Simulation summary

crystal & case & method & remark & result \\
\hline
interstitial Ag in amorphous Ti38B25N37 & geometry-optimized from the largest cavities, site average & RPBE on r2SCAN geometries & not checked against measurements; a learned potential made the glass & solution energy referenced to bulk Ag 2.03 eV \\
a-HfO2 with a surface OH coverage of 6.7 per nm² & tetrakis(ethylmethylamido)hafnium adsorbed on a full inhibitor layer of acetic acid (bound by AcOH + OH* → C2H3O2* + H2O; 6.7 per nm²), less one molecule per cell,, lateral cell area: 1.19 nm² & transition-state theory on optB88-vdW//r2SCAN+rVV10 & not checked against measurements; crowded by its periodic images; one patch of a glass that a learned potential made; with estimated vibrations & log10 of the molecular desorption rate constant in s⁻¹ at 150 °C 10.7 \\